{"formula": "dissociative electron ionisation of an isolated CF3OCF3 molecule giving neutral CF3OCF2, F⁺ and 2 outgoing electrons", "case": "parent molecule: bis(trifluoromethyl) ether", "xc": "ωB97M-V//ωB97X-D3(BJ)", "thermochemical threshold energy at 0 K [eV]": 22.87}
{"formula": "a-InZnO (In:Zn = 5:1)", "case": "In atom (bonded to 5 O; 2.92 Å from the defect) at interstitial H (charge +1; as a hydroxyl; nearest metals Zn at 2.6 Å, In at 2.7 Å, Zn at 2.8 Å, In at 2.9 Å and In at 3.2 Å)", "xc": "DFT-r2SCAN", "remark": "not checked against measurements; a learned potential made the glass; without the cell's charged background, about 0.2 eV higher per unit of positive charge; with the core hole its sign may differ", "initial-state In 1s binding-energy shift (relative to its element's mean in the defect-free film) [eV]": 0.10, "initial-state In 1s binding-energy shift (relative to the same atom without the defect) [eV]": 0.10}
{"formula": "Al(N(CH3)2)I2 adsorbed on Al-terminated θ-CuAl2(001)", "xc": "detailed balance with unit sticking on RPBE//rev-vdW-DF2", "remark": "the same calculation in rev-vdW-DF2 missed its lab check on binding energies", "log10 of the desorption rate constant in s⁻¹ (200 °C)": 7.3, "log10 of the desorption rate constant in s⁻¹ (300 °C)": 9.2, "log10 of the desorption rate constant in s⁻¹ (400 °C)": 10.6}
{"formula": "a-InGaZnO4 cooled at a rate of 270 × 10¹² K/s", "case": "random O atom, free of defects", "xc": "LAK with a full core hole on r2SCAN geometries", "remark": "such values missed their lab check; a learned potential made the glass", "onset of the O K-edge absorption (where the cross-section reaches 0.25 Mb, with 1 eV broadening, calibrated to ZnO's measured peak, mean over 32 sites) [eV]": 531.85, "onset of the O K-edge absorption (where the cross-section reaches 0.25 Mb, with 1 eV broadening, calibrated to ZnO's measured peak, lowest of 32 sites) [eV]": 530.57, "onset of the O K-edge absorption (where the cross-section reaches 0.25 Mb, with 1 eV broadening, calibrated to ZnO's measured peak, highest of 32 sites) [eV]": 532.70, "scatter (1σ) of the onset of the O K-edge absorption (over 32 sites) [eV]": 0.49, "onset of the O K-edge absorption (where the cross-section reaches 0.25 Mb, with 1 eV broadening, calibrated to ZnO's measured peak, mean over the 5 sites where it's bonded to 2 In and 1 Ga) [eV]": 531.60, "onset of the O K-edge absorption (where the cross-section reaches 0.25 Mb, with 1 eV broadening, calibrated to ZnO's measured peak, mean over the 3 sites where it's bonded to 1 In and 2 Ga) [eV]": 532.33}
{"formula": "solid Ti(C7H7)(C5H5) (C7H7 has SMILES C1=CC=C[CH-]C=C1)", "case": "molecular crystal, space group Pnma, 4 formula units per primitive cell, hypothetical packing copied from the Zr analogue", "xc": "PBE0-D4//rev-vdW-DF2", "remark": "the same calculation in rev-vdW-DF2 missed its lab check on differences between like compounds; melting and decomposition are ignored; this method overstates metal-organics' vapor pressures, on average over tenfold", "log10 of the vapor pressure in Pa (25 °C)": 0.2, "log10 of the vapor pressure in Pa (75 °C)": 2.3, "log10 of the vapor pressure in Pa (125 °C)": 3.9, "log10 of the vapor pressure in Pa (175 °C)": 5.0, "sublimation temperature at a vapor pressure of 1 Torr [K]": 343}
{"formula": "bare Cu(111) slab", "case": "reaction [CHO2]* + HfCp(NMe2)3 → NMe2* + [CHO2]Hf(C5H5)(NMe2)2* (HfCp(NMe2)3 = (cyclopentadienyl)tris(dimethylamido)hafnium) at a full inhibitor layer of HCOOH (bound by HCOOH → CHO2* + ½ H2; 6.7 per nm²), less one molecule per cell,, in-plane cell area 1.48 nm², pressure of the gas 10 Pa", "xc": "transition-state theory on r2SCAN+rVV10", "remark": "not checked against measurements; an unconfirmed saddle; the product can fall back, so it assumes a further step that takes 1 s; with estimated vibrations", "log10 of the net rate per site in s⁻¹, ignoring competing reactions (150 °C)": 1.3, "log10 of the net rate per site in s⁻¹, ignoring competing reactions (250 °C)": -2.0, "log10 of the net rate per site in s⁻¹, ignoring competing reactions (350 °C)": -4.1}
{"formula": "indium monoarsenide", "case": "point defect Sn_As, at the chemical-potential limit giving the lowest formation energy, Δμ(Sn) = 0 eV, Δμ(As) = -0.72 eV (elemental references)", "xc": "r2SCAN+rVV10 with HSE06 band edges", "remark": "a lower state may be missing; not checked against measurements", "formation energy with Fermi level at valence band top (charge +1) [eV]": 0.99}
{"formula": "dissociation of adsorbed CH2 into adsorbed CH and H on the Co/Si-terminated CoSi(100) surface", "xc": "rev-vdW-DF2", "C-H distance in the transition state (breaking bond) [Å]": 1.73, "magnitude of the transition state's imaginary frequency (rigid slab) [cm-1]": 559, "net Bader charge on the adsorbate in the transition state [e]": -1.04, "zero-point correction to the forward barrier [eV]": -0.13}
{"formula": "Zr(NEtMe)4 adsorbed on bare Ge(100), with buckled dimers (p(2×2))", "case": "molecularly adsorbed at 0.39 per nm²", "xc": "r2SCAN+rVV10", "deformation energy of the surface [eV]": 0.86, "deformation energy of the adsorbate [eV]": 2.37, "interaction energy of the deformed adsorbate and surface [eV]": -6.04, "nonlocal dispersion term of the adsorption energy [eV]": -1.06}
{"formula": "Ta3Be2", "sg": "P4/mbm", "xc": "DFT-PBEsol", "remark": "not checked against measurements", "Fermi surface area summed over both spins [Å⁻²]": 32.9, "mean Fermi velocity [×10⁵ m/s]": 4.02, "density of states at the Fermi level [states/(eV atom)]": 0.773}
{"formula": "a-InGaO (In:Ga = 3:1)", "case": "O atom (bonded to 4 In; 2.69 Å from the defect) at interstitial H (charge +1; as a hydroxyl; nearest metals Ga at 2.3 Å, In at 2.6 Å, In at 2.8 Å, In at 3.0 Å and In at 3.0 Å)", "xc": "HSE06 on r2SCAN geometries", "remark": "such values missed their lab check; a learned potential made the glass", "quadrupole coupling C_Q of ¹⁷O [MHz]": 1.87}
{"formula": "the reaction Mo((CH3)3CN)2(N(CH3)2)(NH3)* → Mo((CH3)3CN)2(N(CH3)2)(NH2)* + H* on Mo/N-terminated β-Mo2N(001)", "xc": "optB88-vdW//rev-vdW-DF2", "remark": "this method puts whole depositions too far uphill; the program warned about an electronic state", "reaction energy (each species adsorbed separately) [eV]": -1.38}
{"formula": "elemental silicon", "sg": "Fd-3m", "case": "under [211] uniaxial tensile stress", "xc": "RPBE", "true tensile stress (at 1% tensile strain) [GPa]": 1.55, "true tensile stress (at 2.5% tensile strain) [GPa]": 3.81, "true tensile stress (at 5% tensile strain) [GPa]": 7.39, "true tensile stress (at 7.5% tensile strain) [GPa]": 10.6, "true tensile stress (at 10% tensile strain) [GPa]": 13.5, "true tensile stress (at 12.5% tensile strain) [GPa]": 15.9}
{"formula": "α-In2Se3-type monolayer of In2Se3 at the transition state of uniform polarization reversal", "case": "the polar form is taken with its fourfold metal below and sixfold above, doped by two symmetric gates, carriers at 300 K, atoms held fixed", "xc": "DFT (LDA)", "remark": "not checked against measurements", "electronic free energy relative to its polar form with 10×10¹³ holes per cm² [meV per 5-atom cell]": 58.99, "electronic free energy relative to its polar form with 3×10¹³ holes per cm² [meV per 5-atom cell]": 43.60, "electronic free energy relative to its polar form with 1×10¹³ holes per cm² [meV per 5-atom cell]": 39.76, "electronic free energy relative to its polar form with no carriers [meV per 5-atom cell]": 37.98, "electronic free energy relative to its polar form with 1×10¹³ electrons per cm² [meV per 5-atom cell]": 39.12, "electronic free energy relative to its polar form with 3×10¹³ electrons per cm² [meV per 5-atom cell]": 39.65}
{"formula": "(20-23)-twin boundary in WC-prototype MoP", "xc": "DFT-r2SCAN", "remark": "not checked against measurements", "work of separation [J/m²]": 3.62}
{"formula": "interstitial N in a stack of amorphous HfO2 between TaN(001) electrodes with 4.8 more O per nm²", "case": "1.6 Å from the electrode's outer plane at interface 1, 8.0×10¹³ per cm²", "xc": "LAK", "remark": "one site in one model; another form of the defect shifts it differently; only its sign was checked against measurements", "shift of the electron barrier (positive if the effective work function rises) [eV]": 0.07}